Computed values

When trigonal Na$_{2}$Cu$_{5}$S$_{5}$ (P3m1, No. 156) (element: Cu) is calculated with r²SCAN, the field gradient Vzz at Cu is 10.49 10²¹ V/m², the asymmetry η of the gradient at Cu is 0.00, the quadrupole coupling of ⁶³Cu is 55.80 MHz and the quadrupole resonance frequency of ⁶³Cu is 27.90 MHz.